{"compound": "oxygen vacancy near the a-Al2O3/a-InGa3Zn2O8 interface", "system": "layer: amorphous Al2O3, distance from interface 1: 1.2 Å, bonded atoms: 2 Al + 1 Ga", "method": "HSE", "remark": "one site in one model; one charge is only metastable; a nearby site is lower; a lower state of another sort isn't counted; includes a wider rearrangement of the stack; not converged with the cell's size; a lower structure may be missing; this method missed its lab check; includes rebonding", "Franck–Condon (vertical) transition level from charge +1 to +2, above E_v of a-InGa3Zn2O8 [eV]": 1.18, "Franck-Condon shift in the final state of the +1 → +2 charge transition [eV]": 2.35, "total mass-weighted displacement, +2/+1 [amu^½ Å]": 11.4}